{"compound": "Si(100)-(2×1):H with one H per dimer atom", "system": "etch step H2O2(g) → OH (on the site's neighbour Si) + OH (on the site's own Si), with the surface's Si-Si parted (the first reaction of H2O2 near the Si-O back bond of (*O)2(*SiH)SiH; O inserted in two of its back bonds), 1.18 nm² supercell", "method": "r2SCAN+rVV10", "scissile O–O bond length in the transition-state geometry [Å]": 1.75, "TS imaginary frequency (lower bound) [1/cm]": 278}
{"compound": "clean (111) surface of Rh", "system": "reaction O2 → O* + O* (dissociative adsorption), surface cell area 0.99 nm²", "method": "r2SCAN+rVV10", "remark": "r2SCAN+rVV10's magnetism here may be an artefact", "R(O-O) in the transition-state geometry, bond broken [Å]": 1.71, "lower bound on the TS imaginary frequency [1/cm]": 462}